crystal, symmetry, system, method, remark, migration energy Em within the (010) plane excluding ZPE [eV], migration energy Em within the (010) plane including zero-point energy [eV]
titanium disilicide (TiSi₂), Cmcm, "interstitial argon diffusion, via a kick-out step in which Ar replaces a lattice Si atom", DFT-r2SCAN, "not checked against measurements; the lowest interstitial has a host atom off its site, which may take a high barrier to reach; the small cell strains the interstitial, raising its energy; the small cell strains the saddle, raising its energy; the barrier within one plane is at rougher settings; one hop wasn't confirmed by a DFT saddle, so a barrier may be higher; a lower path may have been missed; reaching this path from the most stable site may cost more", 1.01, 0.99